Calculated properties

Within r2SCAN meta-GGA, Mn2AlSb (P21, #4) is found to have a mean density of states in a window of roughly ±0.2 eV centred on EF of 0.570 states/eV per atom, a DOS spin polarization near EF of -23.99 % and a maximum site-projected spin moment of 2.964 μ_B.
MoSi2-type CuZr2(110) (t_film = 11.3 Å) was studied in DFT (PBEsol), where its mean density of states in a window of roughly ±0.2 eV centred on EF equals 1.016 states/eV per atom.
ordered Hf0.5Ti0.5Si2(010) (Amm2, #38) (t_film = 5.4 Å) was studied in r2SCAN meta-GGA (remark: doubtful), where its mean density of states in a window of roughly ±0.2 eV centred on EF equals 0.771 states/eV per atom.
TaAsCl (R3m, #160) was studied in PBE+D3(BJ), where its mean density of states in a window of roughly ±0.2 eV centred on EF equals 0.515 states/eV per atom and its avg. Fermi velocity vF equals 3.770 10⁵ m/s.
CoAuPb4(100) (I422, #97) (t_film = 13.8 Å) was studied in DFT (PBEsol), where its mean density of states in a window of roughly ±0.2 eV centred on EF equals 0.667 states/eV per atom.
Within r2SCAN+SOC, Ga2Al2N3As (Cm, #8) is found to have a mean density of states in a window of roughly ±0.2 eV centred on EF of 0.046 states/eV per atom.
AgCuS2 (P21/c) was studied in DFT (PBEsol), where its mean density of states in a window of roughly ±0.2 eV centred on EF equals 0.381 states/eV per atom.
ordered TiSi0.5Ge0.5(010) (C2/m, #12) (t_film = 7.3 Å) was studied in DFT (PBEsol), where its mean density of states in a window of roughly ±0.2 eV centred on EF equals 0.836 states/eV per atom.
Within DFT (PBEsol), SbTe2I (Pmma, #51) is found to have a mean density of states in a window of roughly ±0.2 eV centred on EF of 0.323 states/eV per atom.
The (100) surface of Ti2Mo5 (C2/m) (9.8 Å film) was studied in DFT (PBEsol), where its mean density of states in a window of roughly ±0.2 eV centred on EF equals 0.931 states/eV per atom.
NiFe(10-10) (R-3m, #166) (t_film = 5.1 Å) was studied in DFT-LDA, where its mean density of states in a window of roughly ±0.2 eV centred on EF equals 1.148 states/eV per atom, its DOS spin polarization near EF equals -69.18 % and its maximum site-projected spin moment equals 2.993 μ_B.
The (010) surface of CoFe (P21/m) (12.0 Å film) was studied in DFT (PBEsol), where its mean density of states in a window of roughly ±0.2 eV centred on EF equals 0.933 states/eV per atom, its DOS spin polarization near EF equals -68.63 % and its maximum site-projected spin moment equals 2.864 μ_B.
MgAl2(0001) (P-3m1, #164) (t_film = 21.5 Å) was studied in DFT (PBE), where its mean density of states in a window of roughly ±0.2 eV centred on EF equals 0.430 states/eV per atom.
Within DFT (PBE), GaAl5As6(100) (C2/m, #12) (t_film = 20.0 Å) (remark: doubtful) is found to have a mean density of states in a window of roughly ±0.2 eV centred on EF of 0.251 states/eV per atom.
Within DFT (PBE), TaV2Nb3N6(10-10) (P-62m, #189) (t_film = 13.0 Å) is found to have a mean density of states in a window of roughly ±0.2 eV centred on EF of 0.471 states/eV per atom.
Ag(001) (Fm-3m, #225) (t_film = 6.1 Å) was studied in DFT (PBEsol), where its mean density of states in a window of roughly ±0.2 eV centred on EF equals 0.341 states/eV per atom.
Within RPBE, 6R-CaSi2 (R-3m) is found to have a mean density of states in a window of roughly ±0.2 eV centred on EF of 0.168 states/eV per atom.
The (100) surface of WMo6 (C2/m) (9.0 Å film) was studied in DFT (PBE), where its mean density of states in a window of roughly ±0.2 eV centred on EF equals 0.823 states/eV per atom.
The (11-20) surface of HfZr (P-6m2) (9.5 Å film) was studied in PW91 (remark: doubtful), where its mean density of states in a window of roughly ±0.2 eV centred on EF equals 0.887 states/eV per atom.
Within DFT (PBEsol), the (100) surface of NbTiO4 (Cmmm) (6.6 Å film) is found to have a mean density of states in a window of roughly ±0.2 eV centred on EF of 0.460 states/eV per atom.
Within revPBE+D3(BJ), a sheet of InSbTe3 (R3m) (3 layers) (remark: doubtful) is found to have a mean density of states in a window of roughly ±0.2 eV centred on EF of 0.141 states/eV per atom.
ordered W0.5Mo0.5N(11-20) (P3m1, #156) (t_film = 5.6 Å) was studied in DFT (PBE), where its mean density of states in a window of roughly ±0.2 eV centred on EF equals 0.540 states/eV per atom.
Within DFT-LDA, AuCuSb2 (P-3m1, #164) is found to have a mean density of states in a window of roughly ±0.2 eV centred on EF of 0.421 states/eV per atom and an avg. Fermi velocity vF of 8.146 10⁵ m/s.
NiCuSi(110) (F-43m, #216) (t_film = 9.5 Å) was studied in r2SCAN meta-GGA, where its mean density of states in a window of roughly ±0.2 eV centred on EF equals 0.445 states/eV per atom.
Within DFT (PBEsol), bcc Ta(001) (t_film = 11.5 Å) is found to have a mean density of states in a window of roughly ±0.2 eV centred on EF of 1.086 states/eV per atom.
Within LDA (VWN), CoCu (P-3m1, #164) is found to have a mean density of states in a window of roughly ±0.2 eV centred on EF of 0.634 states/eV per atom, an avg. Fermi velocity vF of 4.154 10⁵ m/s, a DOS spin polarization near EF of -45.40 % and a maximum site-projected spin moment of 1.559 μ_B.
Within DFT (PBE), CoAg(11-20) (R-3m, #166) (t_film = 9.5 Å) is found to have a mean density of states in a window of roughly ±0.2 eV centred on EF of 1.096 states/eV per atom, a DOS spin polarization near EF of -69.47 % and a maximum site-projected spin moment of 1.877 μ_B.
A (110) film of WGeSi (about 12 Å thick, with Pt for the outermost Ge) was studied in DFT (PBEsol), where its mean density of states in a window of roughly ±0.2 eV centred on EF equals 0.539 states/eV per atom.
A (11-20) slab of TaN (approx. thickness 10 Å, Nb instead of the outermost Ta) was studied in r2SCAN meta-GGA, where its mean density of states in a window of roughly ±0.2 eV centred on EF equals 0.421 states/eV per atom.
Within r2SCAN+SOC, YBr (P-3m1, #164) is found to have a mean density of states in a window of roughly ±0.2 eV centred on EF of 1.384 states/eV per atom and an avg. Fermi velocity vF of 2.006 10⁵ m/s.
Within DFT (PBEsol), γ-MoC(11-20) (t_film = 7.2 Å) is found to have a mean density of states in a window of roughly ±0.2 eV centred on EF of 0.459 states/eV per atom.
Within DFT (PBEsol), Ca2Au2Pb(100) (P4/mbm, #127) (t_film = 4.0 Å) (remark: doubtful) is found to have a mean density of states in a window of roughly ±0.2 eV centred on EF of 0.607 states/eV per atom.